{"compound": "TaRhCoMn", "space_group": "I-4m2, No. 119", "method": "GGA-PBEsol", "crystal density [g/cm^3]": 12.67, "mean nearest-neighbour (NN) spacing [Å]": 2.635, "cell parameter a [Å]": 3.755, "unit cell dimension c [Å]": 7.394, "average Co-site bond length (12 nearest neighbors) [Å]": 2.641}
{"compound": "Sr2CdPAs", "space_group": "P21/m, No. 11", "method": "MACE-MPA-0 (machine-learned potential)", "formation enthalpy [eV/atom]": -0.87}
{"compound": "Sc4HfCu", "space_group": "P4/mmm, No. 123", "method": "r²SCAN", "crystal density [g/cm^3]": 5.315, "mean nearest-neighbour (NN) spacing [Å]": 2.977, "cell parameter a [Å]": 3.192, "unit cell dimension c [Å]": 12.94, "average Cu-site bond length (12 nearest neighbors) [Å]": 2.917}
{"compound": "BaPdZn2Si", "space_group": "I4mm, No. 107", "system": "+4.5% shear strain between [110] and [001]", "method": "GGA-PBEsol", "calculated Eg [eV]": 0.00}
{"compound": "Ru2RhAl3", "space_group": "Cmmm", "method": "GGA-PBEsol", "lowest zone-center optical phonon frequency (negative if imaginary) [cm⁻¹]": 125.7}
{"compound": "BeCdHg3Te5", "space_group": "P1, No. 1", "method": "r²SCAN", "calculated Eg [eV]": 0.55}
{"compound": "Cd4Zn3S5Te2", "space_group": "R3m", "system": "at 4.5 GPa", "method": "HSE06", "calculated minimum direct band gap [eV]": 0.429}
{"compound": "Ir2Ni4In2BC", "space_group": "I4/mmm", "method": "MACE-MPA-0 (machine-learned potential)", "cell volume per atom [Å³/atom]": 12.7}
{"compound": "ZrPd2P2", "space_group": "P-3m1, No. 164", "method": "r²SCAN", "c-axis resistivity scaling figure of merit (ρ0λ) [10⁻¹⁶ Ω m²]": 7.955}
{"compound": "SrNi2In2", "space_group": "I4/mmm, No. 139", "method": "LDA", "average DOS within approximately ±0.2 eV of the Fermi level [states/eV per atom]": 0.680}
{"compound": "MoPt8", "space_group": "I4/mmm, No. 139", "method": "HSE06", "average DOS within approximately ±0.2 eV of the Fermi level [states/eV per atom]": 0.715}
{"compound": "Bi4Se4Br3Cl", "space_group": "Cm", "method": "HSE06+D3(BJ)", "calculated minimum direct band gap [eV]": 1.924}
{"compound": "Cs2Al2N2S", "space_group": "C2/m", "method": "PET-OMAD-S (machine-learned potential)", "lowest zone-center optical phonon frequency (negative if imaginary) [cm⁻¹]": 37.38}
{"compound": "Y2AgAuS4", "space_group": "Pm, No. 6", "method": "r²SCAN", "formation enthalpy [eV/atom]": -1.51}
{"compound": "Cd6ZnS2Se5", "space_group": "R3m, No. 160", "method": "Stillinger-Weber (force field)", "second-order elastic constant C44 [GPa]": 29.31, "Poisson's ratio from the Hill-averaged bulk and shear moduli": 0.258, "longitudinal acoustic velocity (polycrystalline average) [km/s]": 4.320, "isotropic aggregate VS [km/s]": 2.466, "ΘD (elastic) [K]": 275.1}
{"compound": "CsLaSe2", "space_group": "P-3m1, No. 164", "method": "LDA", "calculated minimum direct band gap [eV]": 2.304}